Formula, Space group, System, Theory, Remark, Result
amorphous In-Ga oxide (In:Ga = 1:2), -, "O atom (bonded to 1 In and 2 Ga; 3.61 Å from the defect) at interstitial H (charge +1; as a hydroxyl; nearest metals Ga at 2.3 Å, Ga at 2.4 Å, In at 2.8 Å, Ga at 3.0 Å and Ga at 3.0 Å)", LAK on r2SCAN geometries, such values missed their lab check; a learned potential made the glass, C_Q(¹⁷O) 5.30 MHz
monoclinic HfO2, P21/c, "Lu on Hf's site next to Ti on Hf's site, in its lowest form at each charge", HSE06, not checked against measurements, "relaxation volume in charge state +1 with the Fermi level at the valence band maximum 0.5 Å³; relaxation volume ΔV_rel of the +1 charge state, Fermi energy at the conduction band edge 0.5 Å³"
gaseous Ru(acac)2, -, name: bis(acetylacetonato)ruthenium, binary-encounter-Bethe (BEB) theory on G0W0 levels//ωB97X-D3(BJ), not checked against measurements, total electron impact ionisation cross-section at 50 eV 36.9 Å²; total electron impact ionisation cross-section at 70 eV 39.4 Å²; total electron impact ionisation cross-section at 100 eV 38.8 Å²; total electron impact ionisation cross-section at 200 eV 31.5 Å²; total electron impact ionisation cross-section at 500 eV 18.8 Å²; total electron impact ionisation cross-section at 1000 eV 11.5 Å²
hexagonal La2O3, P-3m1, "Fe on La's site, charge +1, spin 3, about Cs symmetry, nucleus: La with 7 O at 2.33 to 2.71 Å, 3.38 Å from the atom with the most spin", PBEsol on HSE06 geometries, not a gapped ground state in this method, ∫(ρ↑ − ρ↓) dV over the atom's Voronoi cell 0.005 electrons
interfacial diffusion of P along the Ti-terminated Rh(111)–TiN(111) coincidence boundary, -, "matched at 16:13 surface cells, rotated by 13.9°, TiN strained by -0.4% and -0.4%", RPBE, the same calculation in r2SCAN missed its lab check; an idealized interface, energy penalty for substitutional occupancy by P relative to its most stable state there 0.00 eV; ΔE of the P interstitial or interstitialcy vs. the most stable P configuration there 0.87 eV
beta-silicon nitride, -, "point defect Agᵢ, charge -2, spin 1/2, about Cs symmetry, nucleus: Si with 4 N at 1.80 to 1.92 Å and 1 Si at 2.37 Å, with the most spin, mean of 2 alike", DD-PBE0 on HSE06 geometries, this charge is never the stable one; the isotropic part lacks core polarization, ²⁹Si isotropic hf coupling (A_xx + A_yy + A_zz)/3 -148 MHz; silicon-29 dipolar hyperfine coupling constant (A∥ − A_iso)/2 -22.5 MHz
"Ca/Zr co-substituted AlN in the layered hexagonal phase, kept flat, with cation-site fractions of 8.33% and 8.33%, respectively", -, "clamped to the wurtzite phase's (0001) plane at +2% biaxial strain, one quasi-random Al40Ca4Zr4N48 cell", LDA, not checked against measurements, energy relative to the wurtzite film 196.0 meV per formula unit
"hydroxylated α-cristobalite SiO₂(101) (single silanols, 4.9 OH/nm²)", -, "O atom (in CH3AlClO3; bonded to 2 O) of the adsorbed product of the step O-AlMeCl* + O3 → O-AlCl(CH2-OOOH)* (earlier: AlMe2Cl monomer binds at O-H and loses Me as CH4), coverage 0.61 per nm²", HSE06 ΔSCF on r2SCAN+rVV10 geometries, "not checked against measurements; the product may have lower forms; less sure, as electrons probably drifted into a level that the hole pulls down", ΔE_B(O 1s) vs. gaseous O₃ (O bonded to 2 O) -6.24 eV
the aqueous cleavage of the Si-O bond of Si(OH)3-OAl(OH)2(H2O) (a cluster model of a silicate of Al) by HF2⁻, -, "3 further explicit waters, etchant at 1 mol/L, associative path", ωB97M-V/SMD//B3LYP-D4, "this method missed its lab check; includes the metal's uptake of water; the metal may hold too few waters; forms with a further bridge, which can be much lower, were left out", "G(reactant complex) − G(separated reactants) at 25 °C -24.8 kJ/mol; Gibbs energy of activation Δ‡G for TS1 measured from the isolated reactants (formation of the Si-F bond, 25 °C) 19.5 kJ/mol; Gibbs free energy at 25 °C of adduct intermediate Int1 referenced to the infinitely separated reactants 17.5 kJ/mol"
N₂H₄ adsorbate on Ir(111) precovered with ethylcyclopentadienyl at an areal density of 1.9 nm⁻², -, 1.61 nm² cell, r2SCAN+rVV10//rev-vdW-DF2, the same calculation in rev-vdW-DF2 missed its lab check on clean surfaces; the clean surface's cell may differ in width, shift in adsorption energy vs. the clean surface (positive if weaker) 0.50 eV
bare Mo(110), -, "ordered monolayer of the carboxylic acid C12H22O2 (R-COOH → RCOO* + ½ H2, R = undec-10-enyl)", r2SCAN+rVV10 on rev-vdW-DF2 geometries, "this kind of calculation missed its lab check; at one density or more, a carboxylate has bent over, and binds through its carbon too", "most favourable monolayer density in terms of energy per molecule (of 3.58, 4.09 and 4.77) 3.58 molecules/nm²"
bare Ru(0001), -, "band of the C-H stretch of CH2 bonded to three Ru (the higher in wavenumber of 2 such; one mode per cell) at the reacting site after the step Me* → CH2* + H* (earlier: Me is adsorbed alone), 1.0 nm² cell", r2SCAN+rVV10, such values missed their lab check in r2SCAN+rVV10; the product may have lower forms, harmonic wavenumber 3037 1/cm; anharmonic wavenumber estimated from a Morse potential 2901 1/cm; harmonic wavenumber after deuteration (H → D) 2230 1/cm
Si(CH₃)₄ + HI → SiI(CH₃)₃ + CH₄ protolysis transition state in the gas phase, -, singlet path, ωB97X-D3(BJ), -, length of the forming H–C bond 1.20 Å; H–C Mayer bond order (forming bond) 0.58
first transition state in the aqueous cleavage of the Ge-O bond of Ge(OH)3-OSiH3 (a cluster model of SiGe's oxide) by OH⁻, -, "4 further explicit waters, etchant at 1 mol/L, associative path; at this point: Ge-O forms", B3LYP-D4/C-PCM, -, Ge–O distance to the leaving group 1.815 Å; modulus of the imaginary frequency ω_i 76 1/cm; length of the forming Ge–O bond 2.361 Å; ∠(incoming group···central atom–leaving group) 174 degrees
3C-silicon carbide, -, "Al_Si–B_Si center, in its lowest form at each charge", r2SCAN, not checked against measurements, "relaxation volume in charge state -1 with the Fermi level at the valence band maximum -2.6 Å³; relaxation volume ΔV_rel of the -1 charge state, Fermi energy at the conduction band edge -2.1 Å³; lowest (most negative or least positive) strain derivative of the formation energy among defect orientations, (001) biaxial tension, charge state -1, Fermi level at the valence band maximum 47 meV/%; largest (most positive) strain derivative of the formation energy among defect orientations, (001) biaxial tension, charge state -1, Fermi level at the valence band maximum 55 meV/%; minimum ∂E_form/∂ε over orientations, uniaxial tension along [110] with lateral relaxation, charge state -1, Fermi level at E_v 10 meV/%; formation energy change per unit tensile strain under [110] uniaxial stress, highest value over orientations, q = -1, E_F at the valence band maximum 49 meV/%"
gaseous WH5, -, name: tungsten pentahydride, binary-encounter-Bethe (BEB) theory on G0W0 levels//ωB97X-D3(BJ), not checked against measurements, "k_iz (Maxwellian, T_e = 2 eV) 3.1e-16 m³/s; k_iz (Maxwellian, T_e = 3 eV) 2.4e-15 m³/s; k_iz (Maxwellian, T_e = 5 eV) 1.5e-14 m³/s; k_iz (Maxwellian, T_e = 10 eV) 7e-14 m³/s"